DFT results

1. NbRh₂Sn (I4/mmm): DFT-PBEsol average DOS within approximately ±0.4 eV of the Fermi level 0.653 states/eV per atom, maximum zone-centre vibrational frequency of the computational cell 250.9 cm^-1
2. W₃SnSe₄Te₄ (Pmm2): DFT-PBEsol average DOS within approximately ±0.4 eV of the Fermi level 0.294 states/eV per atom